Relaxed structures from a DFT study of interstitial O at the threading edge (a-type) dislocation in SiC (P63mc)

They can include metastable forms and reference structures, such as a clean host or a free molecule. Learned potentials proposed many of the starting structures, and made any amorphous part.

The defect in the dipole's cell (C240OSi240), relaxed in r2SCAN:
481
Lattice="13.9724 -16.1839 0.0157 16.7774 16.1839 -0.0009 0 0 10.0766" pbc="T T T"
Si 19.753 -5.702 0.015
Si 3.011 -3.281 0.005
Si 8.896 -3.336 0.009
Si 11.839 -3.2 0.01
Si 21.331 -2.862 0.022
Si 9.933 -0.521 0.009
Si 12.938 -0.444 0.007
Si 15.973 -0.385 0.013
Si 26.528 -0.403 0.013
Si 23.389 -0.293 0.034
Si 4.059 2.117 0.011
Si 7.645 2.109 0.024
Si 10.84 2.25 0.005
Si 9.007 4.931 0.003
Si 16.82 13.038 0
Si 13.76 13.076 -0.002
Si 4.805 -0.778 0.077
Si 7.106 -0.803 0.112
C 5.955 -3.484 1.848
O 18.618 -0.079 1.822
C 19.747 2.444 1.843
C 14.864 -13.962 1.899
C 10.44 -11.254 1.886
C 13.508 -11.269 1.897
C 16.64 -11.297 1.908
C 8.996 -8.609 1.882
C 12.041 -8.606 1.892
C 15.123 -8.573 1.901
C 18.239 -8.533 1.909
C 21.333 -8.504 1.912
C 7.479 -6.026 1.875
C 10.498 -5.97 1.887
C 13.526 -5.901 1.896
C 16.621 -5.811 1.901
C 19.761 -5.665 1.916
C 22.894 -5.699 1.91
C 8.898 -3.37 1.885
C 3.026 -3.278 1.887
C 11.84 -3.225 1.898
C 14.867 -3.155 1.902
C 24.641 -3.069 1.906
C 18.006 -2.972 1.905
C 21.387 -2.805 1.914
C 7.286 -0.759 1.939
C 4.676 -0.688 1.927
C 1.848 -0.497 1.874
C 10.018 -0.542 1.888
C 12.942 -0.452 1.893
C 15.922 -0.387 1.905
C 26.587 -0.414 1.899
C 29.619 -0.447 1.896
C 23.571 -0.315 1.894
C 4.12 2.102 1.897
C 7.506 2.067 1.907
C 10.766 2.223 1.896
C 13.864 2.301 1.887
C 25.527 2.307 1.878
C 28.54 2.251 1.89
C 16.832 2.391 1.871
C 22.608 2.453 1.852
C 5.824 4.836 1.895
C 8.975 4.906 1.903
C 12.098 4.984 1.894
C 15.157 5.03 1.884
C 24.195 5.003 1.875
C 18.171 5.061 1.87
C 21.181 5.081 1.869
C 22.72 7.618 1.874
C 10.466 7.698 1.895
C 13.567 7.697 1.888
C 16.622 7.694 1.881
C 19.657 7.662 1.875
C 21.201 10.196 1.872
C 18.184 10.311 1.881
C 12.065 10.391 1.888
C 15.149 10.365 1.885
C 16.829 13.021 1.887
C 13.782 13.057 1.889
Si 13.233 -14.861 2.526
Si 11.934 -12.161 2.523
Si 15.031 -12.177 2.523
Si 10.504 -9.498 2.522
Si 13.572 -9.488 2.526
Si 16.679 -9.475 2.527
Si 19.793 -9.481 2.528
Si 8.996 -6.875 2.522
Si 5.945 -6.846 2.519
Si 12.027 -6.84 2.525
Si 15.096 -6.77 2.528
Si 18.22 -6.672 2.531
Si 21.326 -6.629 2.533
Si 4.45 -4.268 2.514
Si 7.449 -4.309 2.515
Si 10.412 -4.218 2.523
Si 13.398 -4.118 2.528
Si 16.494 -4.004 2.536
Si 26.152 -4.005 2.534
Si 19.736 -3.759 2.549
Si 22.965 -3.846 2.538
Si 5.972 -1.783 2.511
Si 8.716 -1.622 2.523
Si 3.195 -1.514 2.533
Si 11.549 -1.438 2.524
Si 14.51 -1.374 2.532
Si 24.976 -1.297 2.529
Si 28.039 -1.35 2.53
Si 17.524 -1.239 2.538
Si 5.727 0.97 2.47
Si 9.278 1.184 2.508
Si 2.386 1.254 2.505
Si 12.421 1.324 2.519
Si 15.441 1.395 2.528
Si 23.978 1.447 2.513
Si 26.955 1.355 2.524
Si 21.184 1.468 2.507
Si 18.342 1.573 2.528
Si 4.219 3.925 2.501
Si 7.421 3.91 2.502
Si 10.587 4.03 2.513
Si 13.674 4.093 2.518
Si 25.663 4.066 2.517
Si 16.693 4.155 2.519
Si 19.695 4.201 2.506
Si 22.661 4.168 2.513
Si 8.926 6.749 2.517
Si 24.232 6.736 2.517
Si 12.031 6.791 2.518
Si 15.102 6.803 2.518
Si 18.14 6.806 2.515
Si 21.181 6.802 2.517
Si 19.67 9.389 2.518
Si 10.476 9.528 2.518
Si 13.592 9.482 2.518
Si 16.649 9.452 2.518
Si 15.27 12.137 2.518
Si 18.275 12.063 2.52
Si 17.081 14.798 2.515
Si 21.85 -0.908 2.563
C 5.954 -1.873 4.328
C 13.277 -14.867 4.426
C 11.953 -12.171 4.419
C 15.048 -12.182 4.424
C 10.51 -9.508 4.413
C 13.579 -9.497 4.421
C 16.684 -9.48 4.43
C 19.795 -9.497 4.436
C 5.944 -6.853 4.399
C 8.998 -6.889 4.405
C 12.026 -6.852 4.416
C 15.091 -6.781 4.427
C 18.219 -6.684 4.438
C 21.326 -6.644 4.44
C 4.444 -4.296 4.386
C 7.452 -4.339 4.391
C 10.409 -4.246 4.406
C 13.38 -4.132 4.421
C 16.482 -4.024 4.435
C 26.173 -4.011 4.435
C 22.971 -3.864 4.449
C 8.745 -1.701 4.403
C 3.237 -1.537 4.407
C 11.514 -1.466 4.418
C 14.489 -1.391 4.424
C 28.081 -1.362 4.425
C 17.59 -1.252 4.401
C 25.004 -1.308 4.423
C 5.668 1.054 4.416
C 9.253 1.181 4.425
C 2.422 1.257 4.416
C 12.374 1.311 4.423
C 26.994 1.345 4.419
C 15.401 1.375 4.421
C 24 1.42 4.408
C 18.316 1.533 4.393
C 21.116 1.49 4.38
C 4.222 3.932 4.412
C 7.412 3.881 4.417
C 10.573 4.017 4.417
C 13.655 4.077 4.417
C 16.675 4.138 4.412
C 25.674 4.052 4.411
C 19.678 4.234 4.379
C 22.655 4.152 4.393
C 8.92 6.732 4.421
C 24.231 6.727 4.403
C 12.025 6.78 4.418
C 15.096 6.793 4.412
C 18.129 6.806 4.399
C 21.181 6.805 4.395
C 16.652 9.447 4.406
C 19.666 9.38 4.396
C 10.476 9.517 4.423
C 13.598 9.475 4.415
C 15.294 12.128 4.41
C 18.292 12.052 4.4
C 17.129 14.781 4.411
C 19.727 -3.768 4.45
C 21.812 -1.007 4.48
C 20.744 0.055 4.804
Si 14.891 -13.97 5.047
Si 10.447 -11.268 5.042
Si 13.519 -11.281 5.043
Si 16.644 -11.306 5.041
Si 8.995 -8.623 5.04
Si 12.041 -8.618 5.043
Si 15.121 -8.586 5.044
Si 18.24 -8.55 5.047
Si 21.333 -8.52 5.049
Si 7.476 -6.045 5.04
Si 10.491 -5.989 5.043
Si 13.514 -5.913 5.045
Si 16.606 -5.834 5.049
Si 19.762 -5.69 5.049
Si 5.951 -3.531 5.045
Si 8.888 -3.427 5.049
Si 3.05 -3.294 5.033
Si 11.81 -3.243 5.044
Si 14.836 -3.168 5.049
Si 17.983 -3.025 5.046
Si 4.789 -0.708 5.001
Si 15.899 -0.392 5.047
Si 26.623 -0.423 5.047
Si 23.557 -0.325 5.047
Si 7.495 2.023 5.039
Si 4.117 2.114 5.022
Si 10.741 2.214 5.041
Si 28.567 2.238 5.046
Si 13.831 2.285 5.047
Si 25.537 2.285 5.045
Si 22.588 2.402 5.034
Si 19.738 2.517 5.017
Si 5.823 4.821 5.032
Si 8.965 4.881 5.029
Si 12.086 4.972 5.036
Si 15.145 5.02 5.04
Si 24.192 4.984 5.035
Si 18.158 5.069 5.033
Si 21.184 5.08 5.025
Si 22.719 7.612 5.036
Si 10.465 7.685 5.035
Si 13.566 7.691 5.037
Si 16.62 7.692 5.035
Si 19.655 7.656 5.034
Si 21.199 10.182 5.037
Si 18.193 10.305 5.034
Si 12.075 10.389 5.038
Si 15.16 10.361 5.036
Si 16.861 13.013 5.035
Si 13.815 13.054 5.035
Si 22.902 -5.712 5.052
Si 24.665 -3.061 5.054
Si 21.429 -2.833 5.066
Si 7.26 -1.023 5.098
Si 9.95 -0.561 5.066
Si 1.923 -0.508 5.057
Si 12.886 -0.469 5.052
Si 29.673 -0.456 5.054
Si 18.949 -0.12 5.072
Si 16.812 2.375 5.055
C 14.879 -13.964 6.941
C 10.446 -11.252 6.927
C 13.512 -11.268 6.933
C 16.635 -11.297 6.937
C 9.003 -8.592 6.921
C 12.04 -8.599 6.93
C 15.118 -8.579 6.938
C 18.237 -8.555 6.947
C 21.334 -8.521 6.948
C 7.482 -6.011 6.915
C 10.489 -5.954 6.925
C 13.515 -5.897 6.935
C 16.607 -5.837 6.945
C 5.951 -3.506 6.907
C 8.864 -3.355 6.915
C 3.043 -3.29 6.903
C 11.803 -3.22 6.928
C 14.843 -3.163 6.938
C 17.979 -3.061 6.948
C 5.131 -0.788 6.875
C 6.766 -0.81 6.89
C 2.046 -0.511 6.938
C 9.792 -0.547 6.943
C 12.846 -0.463 6.937
C 29.696 -0.453 6.941
C 15.873 -0.41 6.934
C 26.622 -0.419 6.936
C 23.58 -0.327 6.931
C 4.116 2.12 6.926
C 7.581 2.098 6.937
C 10.785 2.236 6.937
C 28.557 2.247 6.934
C 13.864 2.295 6.936
C 16.859 2.345 6.94
C 25.535 2.298 6.928
C 19.751 2.534 6.883
C 22.631 2.508 6.901
C 5.833 4.814 6.934
C 8.991 4.916 6.925
C 12.105 4.992 6.929
C 15.164 5.025 6.927
C 24.206 5.032 6.913
C 18.167 5.088 6.911
C 21.184 5.141 6.895
C 22.723 7.649 6.912
C 10.468 7.701 6.931
C 13.57 7.704 6.927
C 16.621 7.709 6.918
C 19.651 7.688 6.909
C 21.198 10.208 6.91
C 18.187 10.323 6.914
C 12.061 10.402 6.932
C 15.154 10.377 6.924
C 16.856 13.025 6.919
C 13.793 13.064 6.924
C 19.751 -5.708 6.95
C 22.88 -5.702 6.953
C 24.615 -3.055 6.95
C 21.305 -2.825 6.971
C 18.822 -0.329 6.968
Si 4.578 -2.498 7.545
Si 20.124 0.818 7.471
Si 21.196 3.441 7.544
Si 16.531 -13.103 7.569
Si 13.368 -13.047 7.567
Si 11.994 -10.371 7.563
Si 15.087 -10.383 7.565
Si 18.232 -10.413 7.568
Si 8.963 -10.33 7.56
Si 7.486 -7.728 7.56
Si 10.518 -7.711 7.563
Si 13.564 -7.688 7.564
Si 16.66 -7.657 7.567
Si 19.777 -7.581 7.569
Si 22.877 -7.559 7.571
Si 5.955 -5.192 7.562
Si 8.957 -5.103 7.566
Si 11.959 -5.006 7.563
Si 15.013 -4.959 7.565
Si 18.124 -4.868 7.564
Si 24.498 -4.85 7.57
Si 21.309 -4.73 7.573
Si 7.337 -2.549 7.569
Si 10.235 -2.33 7.565
Si 13.24 -2.254 7.563
Si 16.308 -2.189 7.561
Si 26.272 -2.188 7.569
Si 23.091 -2.063 7.575
Si 19.462 -2.035 7.578
Si 3.762 0.343 7.566
Si 8.079 0.341 7.587
Si 0.574 0.447 7.559
Si 11.217 0.456 7.57
Si 14.272 0.513 7.563
Si 25.182 0.539 7.57
Si 28.227 0.479 7.569
Si 17.271 0.572 7.586
Si 22.327 0.817 7.575
Si 5.841 2.939 7.57
Si 9.119 3.104 7.559
Si 12.27 3.199 7.561
Si 15.317 3.249 7.564
Si 27.085 3.169 7.564
Si 24.132 3.302 7.556
Si 18.263 3.352 7.551
Si 7.388 5.796 7.555
Si 10.518 5.877 7.555
Si 13.616 5.918 7.558
Si 22.715 5.932 7.555
Si 16.651 5.956 7.555
Si 19.666 5.969 7.553
Si 21.191 8.494 7.556
Si 12.026 8.605 7.556
Si 15.106 8.605 7.556
Si 18.149 8.578 7.554
Si 19.731 11.148 7.554
Si 13.645 11.285 7.555
Si 16.712 11.255 7.554
Si 18.43 13.897 7.554
Si 15.393 13.958 7.554
C 8.954 -10.321 9.443
C 7.489 -7.71 9.44
C 5.96 -5.16 9.433
C 8.974 -5.084 9.449
C 4.522 -2.483 9.428
C 7.395 -2.506 9.436
C 3.574 0.373 9.435
C 8.276 0.382 9.444
C 0.477 0.462 9.443
C 27.051 3.183 9.449
C 15.355 3.269 9.449
C 24.103 3.307 9.426
C 18.299 3.364 9.423
C 21.202 3.495 9.412
C 16.662 5.963 9.441
C 19.668 5.989 9.432
C 22.72 5.952 9.433
C 21.196 8.508 9.437
C 15.105 8.612 9.449
C 18.146 8.586 9.442
C 19.718 11.156 9.444
C 16.696 11.265 9.448
C 18.38 13.911 9.446
C 15.346 13.966 9.449
C 16.504 -13.091 9.473
C 13.334 -13.035 9.461
C 11.982 -10.36 9.455
C 15.078 -10.372 9.467
C 18.233 -10.41 9.475
C 10.52 -7.701 9.451
C 13.567 -7.675 9.461
C 16.665 -7.646 9.47
C 19.776 -7.568 9.478
C 22.878 -7.553 9.477
C 11.976 -4.988 9.459
C 15.032 -4.943 9.464
C 18.138 -4.85 9.472
C 24.486 -4.847 9.471
C 21.31 -4.731 9.484
C 10.287 -2.304 9.455
C 13.292 -2.235 9.461
C 16.358 -2.173 9.467
C 26.226 -2.182 9.469
C 23.043 -2.076 9.478
C 19.534 -2.036 9.522
C 11.328 0.481 9.452
C 14.366 0.534 9.456
C 28.148 0.49 9.46
C 17.406 0.608 9.476
C 25.062 0.553 9.458
C 20.411 0.85 9.461
C 22.039 0.822 9.467
C 5.847 2.901 9.468
C 9.152 3.122 9.467
C 12.31 3.216 9.459
C 7.39 5.801 9.463
C 10.53 5.889 9.46
C 13.63 5.929 9.452
C 12.025 8.611 9.455
C 13.628 11.293 9.451
Si 19.087 -0.236 10.033
Si 14.829 -13.957 10.086
Si 13.492 -11.26 10.083
Si 16.619 -11.29 10.087
Si 10.426 -11.242 10.079
Si 8.995 -8.585 10.079
Si 12.035 -8.591 10.081
Si 15.114 -8.569 10.084
Si 18.237 -8.547 10.087
Si 21.334 -8.511 10.09
Si 7.481 -5.989 10.079
Si 10.497 -5.945 10.082
Si 13.525 -5.883 10.083
Si 16.618 -5.82 10.082
Si 22.885 -5.702 10.088
Si 5.951 -3.442 10.063
Si 14.877 -3.142 10.084
Si 18.006 -3.034 10.085
Si 24.592 -3.043 10.089
Si 1.914 -0.498 10.069
Si 29.613 -0.441 10.087
Si 13.919 2.312 10.078
Si 25.482 2.312 10.076
Si 28.507 2.256 10.082
Si 16.918 2.383 10.071
Si 19.82 2.531 10.055
Si 22.577 2.509 10.074
Si 5.833 4.816 10.072
Si 12.126 5.005 10.077
Si 15.185 5.041 10.074
Si 24.19 5.032 10.075
Si 18.191 5.095 10.069
Si 21.189 5.159 10.075
Si 10.476 7.709 10.074
Si 13.575 7.714 10.074
Si 16.626 7.714 10.074
Si 19.657 7.701 10.075
Si 22.727 7.659 10.075
Si 21.202 10.229 10.076
Si 18.178 10.328 10.076
Si 12.054 10.412 10.072
Si 15.144 10.385 10.074

The defect in the dipole's cell (C240OSi240, charge +2), relaxed in r2SCAN:
481
Lattice="13.9724 -16.1839 0.0157 16.7774 16.1839 -0.0009 0 0 10.0766" pbc="T T T"
Si 3.011 -3.265 0.006
Si 8.907 -3.332 0.008
Si 11.853 -3.203 0.007
Si 9.95 -0.527 0.007
Si 23.35 -0.306 0.022
Si 4.044 2.11 0.01
Si 7.646 2.096 0.023
Si 10.847 2.239 0.004
Si 9.008 4.91 0.002
Si 21.185 5.208 0.009
Si 16.813 13.048 0
Si 4.812 -0.769 0.075
Si 7.12 -0.803 0.112
C 5.963 -3.468 1.849
C 14.835 -13.966 1.9
C 10.418 -11.257 1.89
C 13.489 -11.277 1.898
C 16.623 -11.311 1.908
C 8.996 -8.597 1.883
C 12.035 -8.609 1.892
C 15.115 -8.59 1.9
C 18.233 -8.567 1.906
C 21.333 -8.544 1.909
C 7.486 -6.009 1.876
C 10.507 -5.967 1.886
C 13.533 -5.907 1.895
C 16.623 -5.844 1.898
C 22.906 -5.771 1.903
C 19.762 -5.733 1.91
C 8.916 -3.37 1.883
C 3.026 -3.259 1.887
C 11.86 -3.227 1.895
C 14.895 -3.165 1.897
C 24.619 -3.088 1.903
C 18.033 -3.049 1.901
C 21.411 -2.989 1.891
C 7.315 -0.764 1.933
C 4.685 -0.674 1.927
C 1.838 -0.491 1.875
C 10.046 -0.549 1.886
C 12.986 -0.459 1.891
C 16.008 -0.39 1.893
C 26.533 -0.419 1.898
C 29.59 -0.444 1.897
C 23.446 -0.338 1.9
C 19.013 -0.105 1.936
C 4.098 2.102 1.897
C 7.5 2.056 1.904
C 10.776 2.209 1.895
C 28.5 2.247 1.893
C 13.879 2.296 1.885
C 25.468 2.296 1.886
C 16.827 2.422 1.864
C 22.554 2.47 1.9
C 19.7 2.631 1.883
C 5.817 4.815 1.894
C 8.977 4.883 1.901
C 12.103 4.971 1.892
C 15.151 5.045 1.883
C 24.185 5.022 1.877
C 18.142 5.133 1.874
C 21.179 5.147 1.881
C 10.472 7.667 1.892
C 13.562 7.7 1.887
C 16.606 7.729 1.882
C 19.65 7.701 1.88
C 22.725 7.653 1.878
C 21.203 10.221 1.874
C 18.178 10.337 1.883
C 12.057 10.384 1.887
C 15.137 10.381 1.885
C 16.819 13.034 1.886
C 13.765 13.062 1.886
C 20.43 -0.059 2.369
Si 13.203 -14.861 2.526
Si 11.914 -12.164 2.525
Si 15.013 -12.184 2.524
Si 10.497 -9.494 2.524
Si 13.563 -9.497 2.526
Si 16.668 -9.496 2.526
Si 19.788 -9.513 2.526
Si 9.002 -6.859 2.523
Si 5.95 -6.811 2.522
Si 12.03 -6.842 2.524
Si 15.094 -6.79 2.525
Si 18.214 -6.72 2.526
Si 21.33 -6.689 2.528
Si 7.459 -4.292 2.515
Si 4.454 -4.242 2.515
Si 10.426 -4.217 2.521
Si 13.414 -4.123 2.523
Si 16.511 -4.042 2.524
Si 22.977 -3.958 2.526
Si 26.145 -4.012 2.53
Si 19.74 -3.867 2.533
Si 5.988 -1.765 2.51
Si 8.739 -1.628 2.52
Si 3.197 -1.497 2.533
Si 11.578 -1.443 2.52
Si 14.566 -1.38 2.513
Si 17.651 -1.274 2.502
Si 24.92 -1.309 2.522
Si 28.008 -1.348 2.528
Si 21.827 -1.241 2.55
Si 5.695 0.99 2.474
Si 9.278 1.167 2.505
Si 2.364 1.258 2.506
Si 12.434 1.316 2.512
Si 15.461 1.392 2.508
Si 23.915 1.423 2.516
Si 26.915 1.351 2.523
Si 18.342 1.603 2.488
Si 4.204 3.916 2.502
Si 7.417 3.893 2.501
Si 10.59 4.015 2.511
Si 13.677 4.092 2.514
Si 25.642 4.069 2.52
Si 16.686 4.188 2.511
Si 22.651 4.233 2.519
Si 19.664 4.336 2.515
Si 8.929 6.718 2.516
Si 12.035 6.776 2.517
Si 15.097 6.821 2.517
Si 24.232 6.767 2.52
Si 18.121 6.867 2.518
Si 21.183 6.866 2.522
Si 19.667 9.428 2.521
Si 10.486 9.485 2.515
Si 13.589 9.486 2.517
Si 16.639 9.483 2.519
Si 18.272 12.087 2.521
Si 15.261 12.151 2.518
Si 17.066 14.808 2.515
Si 21.059 1.693 2.562
C 5.961 -1.857 4.327
C 13.243 -14.865 4.426
C 11.932 -12.172 4.42
C 15.03 -12.187 4.424
C 10.502 -9.505 4.416
C 13.571 -9.503 4.421
C 16.675 -9.496 4.428
C 19.792 -9.523 4.434
C 9.003 -6.871 4.406
C 12.029 -6.854 4.415
C 5.945 -6.822 4.401
C 15.092 -6.795 4.424
C 18.216 -6.72 4.433
C 21.328 -6.689 4.436
C 4.446 -4.272 4.386
C 7.458 -4.323 4.39
C 10.422 -4.242 4.404
C 13.395 -4.137 4.418
C 16.496 -4.048 4.428
C 26.161 -4.014 4.432
C 22.973 -3.933 4.444
C 19.728 -3.837 4.44
C 8.761 -1.702 4.4
C 3.237 -1.52 4.408
C 11.532 -1.47 4.413
C 14.506 -1.406 4.409
C 28.053 -1.357 4.423
C 17.592 -1.316 4.386
C 21.951 -1.267 4.39
C 24.962 -1.306 4.419
C 5.65 1.064 4.417
C 9.263 1.173 4.422
C 2.401 1.262 4.417
C 12.398 1.306 4.418
C 26.942 1.344 4.418
C 15.443 1.379 4.412
C 23.896 1.426 4.408
C 18.4 1.561 4.401
O 21.145 1.936 4.363
C 4.209 3.926 4.412
C 7.41 3.867 4.415
C 10.581 4.005 4.415
C 13.667 4.075 4.414
C 25.649 4.058 4.416
C 16.689 4.155 4.41
C 22.662 4.242 4.401
C 19.669 4.301 4.399
C 8.923 6.707 4.419
C 12.032 6.767 4.416
C 15.099 6.802 4.412
C 18.123 6.847 4.403
C 24.235 6.766 4.406
C 21.177 6.856 4.4
C 19.663 9.414 4.398
C 10.483 9.486 4.42
C 13.596 9.477 4.414
C 16.647 9.471 4.407
C 15.283 12.141 4.409
C 18.288 12.075 4.4
C 17.114 14.793 4.411
Si 14.869 -13.97 5.048
Si 10.439 -11.262 5.046
Si 13.507 -11.284 5.045
Si 16.631 -11.317 5.041
Si 9.003 -8.597 5.044
Si 12.04 -8.618 5.044
Si 15.116 -8.6 5.044
Si 18.234 -8.582 5.046
Si 21.332 -8.559 5.048
Si 7.483 -6.024 5.042
Si 10.5 -5.981 5.044
Si 13.52 -5.921 5.043
Si 16.61 -5.863 5.045
Si 19.76 -5.754 5.046
Si 5.957 -3.514 5.045
Si 8.901 -3.423 5.048
Si 3.05 -3.273 5.035
Si 11.824 -3.246 5.042
Si 14.853 -3.187 5.043
Si 18.001 -3.091 5.049
Si 24.65 -3.084 5.05
Si 4.795 -0.694 5.002
Si 12.892 -0.47 5.049
Si 26.598 -0.424 5.049
Si 23.51 -0.334 5.047
Si 7.49 2.015 5.04
Si 4.101 2.115 5.024
Si 10.748 2.207 5.039
Si 28.538 2.241 5.048
Si 13.84 2.291 5.043
Si 5.816 4.801 5.031
Si 8.966 4.861 5.028
Si 12.088 4.964 5.035
Si 15.14 5.034 5.04
Si 24.21 5.044 5.048
Si 18.14 5.128 5.047
Si 21.18 5.156 5.045
Si 10.468 7.658 5.034
Si 13.562 7.693 5.037
Si 16.609 7.723 5.039
Si 19.648 7.702 5.04
Si 22.723 7.653 5.042
Si 21.199 10.211 5.04
Si 18.187 10.333 5.037
Si 12.069 10.379 5.036
Si 15.151 10.375 5.037
Si 16.852 13.027 5.036
Si 13.802 13.057 5.034
Si 22.905 -5.773 5.054
Si 21.398 -2.957 5.074
Si 7.276 -1.026 5.099
Si 9.962 -0.564 5.064
Si 1.914 -0.499 5.057
Si 29.655 -0.451 5.054
Si 15.853 -0.38 5.053
Si 18.644 -0.099 5.128
Si 25.505 2.295 5.052
Si 16.815 2.412 5.06
Si 19.708 2.63 5.064
Si 22.644 2.554 5.052
C 14.858 -13.967 6.941
C 10.431 -11.251 6.931
C 13.497 -11.273 6.934
C 16.623 -11.309 6.936
C 9.003 -8.58 6.924
C 12.037 -8.6 6.931
C 15.114 -8.589 6.937
C 18.233 -8.58 6.944
C 21.333 -8.553 6.946
C 7.486 -5.995 6.916
C 10.496 -5.948 6.925
C 13.522 -5.901 6.933
C 16.615 -5.852 6.942
C 19.752 -5.748 6.944
C 5.956 -3.495 6.906
C 8.874 -3.351 6.914
C 3.042 -3.274 6.904
C 11.819 -3.221 6.926
C 14.865 -3.167 6.932
C 18.008 -3.073 6.943
C 24.598 -3.067 6.945
C 5.136 -0.78 6.875
C 6.775 -0.806 6.889
C 9.809 -0.551 6.94
C 2.035 -0.506 6.939
C 12.873 -0.468 6.933
C 29.676 -0.451 6.941
C 15.912 -0.411 6.93
C 26.597 -0.422 6.937
C 18.943 -0.31 6.904
C 23.55 -0.341 6.919
C 4.103 2.116 6.927
C 7.584 2.089 6.937
C 10.798 2.227 6.934
C 28.529 2.245 6.935
C 13.882 2.293 6.932
C 25.5 2.298 6.933
C 16.876 2.368 6.936
C 22.604 2.543 6.884
C 19.764 2.579 6.889
C 5.828 4.795 6.932
C 8.994 4.898 6.923
C 12.111 4.984 6.926
C 15.167 5.036 6.925
C 18.161 5.123 6.921
C 24.199 5.054 6.925
C 21.18 5.184 6.908
C 10.47 7.68 6.929
C 13.568 7.705 6.926
C 16.614 7.731 6.921
C 19.646 7.719 6.914
C 22.724 7.677 6.916
C 21.198 10.23 6.912
C 18.183 10.344 6.916
C 12.055 10.396 6.929
C 15.146 10.387 6.923
C 16.848 13.036 6.919
C 13.779 13.066 6.923
C 22.881 -5.74 6.951
C 21.307 -2.88 6.966
Si 4.582 -2.487 7.546
Si 13.35 -13.05 7.568
Si 16.516 -13.111 7.57
Si 11.987 -10.37 7.566
Si 15.078 -10.393 7.565
Si 18.225 -10.437 7.567
Si 8.964 -10.311 7.568
Si 7.492 -7.705 7.564
Si 10.522 -7.703 7.565
Si 13.566 -7.694 7.564
Si 16.66 -7.678 7.565
Si 19.775 -7.623 7.567
Si 5.959 -5.176 7.563
Si 8.965 -5.094 7.567
Si 11.968 -5.007 7.562
Si 15.023 -4.972 7.563
Si 18.135 -4.9 7.563
Si 24.491 -4.871 7.567
Si 21.311 -4.795 7.571
Si 7.345 -2.545 7.569
Si 10.248 -2.331 7.564
Si 13.256 -2.261 7.561
Si 16.33 -2.21 7.562
Si 26.258 -2.196 7.568
Si 19.522 -2.095 7.56
Si 23.079 -2.093 7.572
Si 3.757 0.343 7.567
Si 8.089 0.338 7.587
Si 0.56 0.446 7.56
Si 11.23 0.452 7.57
Si 14.282 0.516 7.57
Si 25.163 0.531 7.572
Si 28.209 0.477 7.571
Si 17.274 0.609 7.586
Si 22.335 0.837 7.552
Si 20.119 0.895 7.555
Si 5.835 2.925 7.57
Si 9.121 3.091 7.558
Si 12.273 3.195 7.56
Si 27.067 3.172 7.568
Si 15.312 3.268 7.566
Si 24.123 3.326 7.565
Si 18.255 3.401 7.562
Si 21.197 3.502 7.568
Si 7.386 5.768 7.554
Si 10.518 5.859 7.555
Si 13.61 5.922 7.557
Si 16.637 5.986 7.561
Si 19.657 6.013 7.565
Si 22.718 5.972 7.567
Si 21.19 8.523 7.561
Si 8.904 8.587 7.555
Si 12.02 8.597 7.555
Si 15.095 8.619 7.557
Si 18.14 8.606 7.558
Si 19.729 11.168 7.557
Si 13.635 11.287 7.554
Si 16.704 11.27 7.555
Si 18.425 13.906 7.555
Si 15.382 13.962 7.554
C 8.946 -10.311 9.448
C 7.492 -7.694 9.442
C 5.963 -5.148 9.434
C 8.983 -5.078 9.448
C 4.526 -2.474 9.429
C 7.405 -2.503 9.433
C 3.567 0.37 9.435
C 8.294 0.377 9.442
C 20.401 0.9 9.443
C 22.034 0.855 9.438
C 15.361 3.277 9.445
C 24.077 3.318 9.441
C 18.295 3.395 9.428
C 21.195 3.533 9.429
C 16.651 5.986 9.443
C 19.661 6.019 9.441
C 22.717 5.979 9.44
C 21.194 8.529 9.441
C 15.094 8.624 9.448
C 18.137 8.608 9.445
C 19.715 11.171 9.445
C 13.615 11.295 9.45
C 16.686 11.277 9.449
C 18.374 13.917 9.446
C 15.332 13.969 9.448
C 14.432 -15.725 9.46
C 16.485 -13.102 9.473
C 13.309 -13.041 9.463
C 11.969 -10.364 9.458
C 15.066 -10.384 9.467
C 18.225 -10.434 9.474
C 10.521 -7.697 9.452
C 13.566 -7.682 9.461
C 16.664 -7.666 9.467
C 19.775 -7.606 9.473
C 22.878 -7.589 9.473
C 11.986 -4.989 9.457
C 15.043 -4.953 9.461
C 18.15 -4.877 9.467
C 24.476 -4.863 9.467
C 21.314 -4.787 9.471
C 10.303 -2.306 9.452
C 13.314 -2.24 9.458
C 16.387 -2.184 9.462
C 26.207 -2.188 9.466
C 19.575 -2.06 9.487
C 23.025 -2.092 9.472
C 11.351 0.473 9.451
C 14.396 0.53 9.457
C 25.024 0.545 9.462
C 28.12 0.487 9.461
C 17.446 0.606 9.465
C 5.841 2.885 9.467
C 9.159 3.107 9.466
C 12.321 3.208 9.457
C 27.022 3.18 9.454
C 7.389 5.773 9.461
C 10.532 5.87 9.458
C 13.626 5.93 9.451
C 12.019 8.604 9.453
Si 14.809 -13.963 10.087
Si 13.478 -11.267 10.085
Si 16.606 -11.305 10.088
Si 10.414 -11.24 10.083
Si 8.996 -8.57 10.082
Si 12.032 -8.592 10.083
Si 15.109 -8.583 10.083
Si 18.231 -8.578 10.085
Si 21.333 -8.548 10.087
Si 7.487 -5.972 10.081
Si 10.504 -5.94 10.082
Si 13.531 -5.89 10.081
Si 16.622 -5.844 10.08
Si 19.754 -5.753 10.085
Si 22.889 -5.75 10.081
Si 5.957 -3.43 10.064
Si 14.895 -3.154 10.079
Si 18.035 -3.062 10.077
Si 24.582 -3.062 10.084
Si 21.338 -2.938 10.075
Si 1.906 -0.495 10.068
Si 12.96 -0.451 10.081
Si 16.009 -0.397 10.081
Si 26.504 -0.41 10.087
Si 29.596 -0.441 10.087
Si 19.144 -0.266 10.084
Si 13.927 2.31 10.076
Si 25.456 2.308 10.08
Si 28.484 2.253 10.084
Si 16.918 2.395 10.064
Si 22.554 2.529 10.083
Si 19.809 2.585 10.078
Si 5.827 4.792 10.071
Si 12.127 4.996 10.076
Si 15.18 5.055 10.074
Si 18.177 5.138 10.074
Si 24.184 5.056 10.077
Si 10.478 7.685 10.073
Si 13.57 7.717 10.074
Si 16.616 7.741 10.076
Si 19.651 7.737 10.08
Si 22.729 7.692 10.08
Si 21.203 10.253 10.078
Si 12.049 10.403 10.071
Si 15.136 10.397 10.074
Si 18.173 10.352 10.078
Si 13.75 13.076 10.073
